Computed values

Formula  Symmetry  System  Theory  Remark  ΔE_sub [eV]
h-scandium(III) nitride  -  antimony substituting for nitrogen, 1 in 16  SevenNet-l3i5 (machine-learned potential)  -  6.73
Mg2 O5 Zn3  R3m  cadmium substituting for zinc (site 2 of 3), 1 in 9  PBE  -  1.05
Al1 As1 Ga2 Sb2  P3m1  silicon substituting for antimony (next to 3 Al and 1 Ga), 1 in 8  optB88-vdW  doubtful: it includes the strain energy of another functional's geometry  0.81
Ba1 Ga2 H2  P-3m1  aluminum substituting for gallium, 1 in 12  PET-OMat-S (machine-learned potential)  -  0.20